TPSS run on nickel monogermanide [Pm-3m] finished: density of states within about 0.2 eV of the Fermi level = 0.498 states/eV per atom, mean Fermi velocity = 6.557 10⁵ m/s
PBE+D3(BJ) run on Mg2Cd2Se3Te [P3m1] finished: electron effective mass = 0.12 m_e
revPBE run on In3AlSb4 [R3m], (0001) plane strained biaxially by +4.5%, remaining dimensions unchanged (remark: doubtful: so small a gap may close between the k-points) finished: theoretical band gap = 0.0 eV
MACE-MPA-0 (machine-learned potential) run on Co3Cu3Sn2 [R3m] finished: elastic constant C11 = 126.9 GPa, elastic constant C12 = 123.2 GPa, elastic constant C13 = 82.75 GPa, elastic constant C33 = 122.4 GPa, elastic constant C44 = 24.29 GPa
PET-OMat-S (machine-learned potential) run on Sc5Al2N7 [R-3m] finished: lowest optical phonon at the zone centre (negative if imaginary) = 95.27 cm⁻¹
DFT-PBEsol run on wurtzite zinc monoxide finished: lattice constant a = 3.238 Å, lattice constant c = 5.225 Å, density = 5.698 g/cm³, mean distance to the nearest neighbour = 1.973 Å, shortest distance from O to its first shell of neighbours = 1.973 Å, longest distance from O to its first shell of neighbours = 1.980 Å [experiment: a = 3.25, c = 5.21 Å, density 5.61 g/cm³ (zincite)]
PET-OMat-S (machine-learned potential) run on Ga2SeS, sheet, -1% biaxial strain in its plane finished: lowest optical phonon at the zone centre (negative if imaginary) = 60.97 cm⁻¹
WC run on Ir3NiSi4 [Pm] finished: density of states within about 0.2 eV of the Fermi level = 0.247 states/eV per atom
AM05 run on Co4HfZrSi4 [Cmmm], -3% strain applied along the [010] axis finished: density of states within about 0.2 eV of the Fermi level = 0.605 states/eV per atom
GW (G₀W₀@PBE) run on TiSi2O6 [C2] finished: theoretical smallest direct gap = 7.349 eV
DFT-PBEsol run on Sn2GeC [P3m1] finished: density = 6.168 g/cm³, mean distance to the nearest neighbour = 2.217 Å, lattice constant a = 3.868 Å, lattice constant c = 6.692 Å, mean distance from the C site to its 4 nearest neighbours = 2.237 Å
WC run on CoCu3 [R-3m] finished: magnetic moment = 0.4 μB/atom